Computed values

With r2SCAN+rVV10//rev-vdW-DF2, we obtain for SiBr3* → SiBr2* + Br* on the Si-terminated (10-11) surface of hexagonal MoSi2 (remark: the same calculation in rev-vdW-DF2 missed its lab check; the surface itself rearranges) an activation energy from the adsorbed reactant of 0.16 eV.
With rev-vdW-DF2 on r2SCAN+rVV10 geometries, we obtain for one Co atom on defect-free freestanding single-layer GaS (remark: the same calculation in r2SCAN+rVV10 missed its lab check) a binding strength at the deepest site, measured from the isolated atom (positive if bound) of 3.74 eV and a ΔE_TS for atom permeation, referenced to the gas-phase atom of -1.93 eV.
Calculations on near-interfacial V_O defect with one H atom added, a-HfO2 on a-In3GaZn2O8 (0.5 angstroms inside the In3GaZn2O8 (amorphous) from interface 2) with TASK (remark: one site in one model; shallow levels aren't counted; the passivant doesn't stay bonded at the defect; includes a wider rearrangement of the stack) yield a lowest-formation-energy charge state with the Fermi level at the valence band edge of amorphous In3GaZn2O8 of 3 e and a stable charge state with the Fermi level at the conduction band minimum of a-In3GaZn2O8 of 1 e.
Calculations on a free-standing 0.43 nm diameter [100] nanowire of Ir [Fm-3m] (4 atoms per repeat) with DFT-r2SCAN (remark: this method missed its lab check on elements' work functions; magnetic here, unlike the bulk, perhaps spuriously) yield a WF of 4.92 eV.
With ωB97M-V//ωB97X-D3(BJ), we obtain for the CF2C⁻ + CF⁺ ion-pair channel of gas-phase C3F3 under electron impact (parent molecule: trifluoropropargyl radical) (remark: not checked against measurements) a thermochemical threshold at 0 K of 12.04 eV.
With r2SCAN+rVV10, we obtain for the reaction OH* + imidazole → N2C3H3* + H2O on amorphous HfO2 film surface with an areal OH density of 6.7/nm² (supercell area of 1.19 nm²) (remark: one patch of a glass that a learned potential made) a H–O separation at the saddle point for the bond that forms of 1.20 angstrom, a Hf–N separation at the saddle point for the bond that forms of 2.41 angstrom, a d_TS(N–H) of the bond cleaved in the reaction of 1.32 angstrom and a lower bound on ν_imag of the transition state of 697 cm-1.
With r2SCAN+rVV10 with spin–orbit coupling, we obtain for a vacancy on an outer site of N in free-standing monolayer MoSi2N4 (remark: such values missed their lab check) a (+1/0) CTL above the VBM of 0.30 eV, a (+1/0) CTL below the CBM of 1.61 eV, an ε(+1/0) vs. vacuum of -5.18 eV, a (0/-1) CTL above the VBM of 1.34 eV, a (0/-1) CTL below the CBM of 0.56 eV and an ε(0/-1) vs. vacuum of -4.13 eV.
Calculations on Al(N(CH3)2)2F(ads) on aluminum/iridium-terminated IrAl(110) with RPBE//rev-vdW-DF2 (remark: the same calculation in rev-vdW-DF2 missed its lab check on binding energies) yield a ΔG_ads (harmonic approximation, 200 °C, 10 Pa) of 0.16 eV, a ΔG_ads (harmonic approximation, 300 °C, 10 Pa) of 0.48 eV and a ΔG_ads (harmonic approximation, 400 °C, 10 Pa) of 0.80 eV.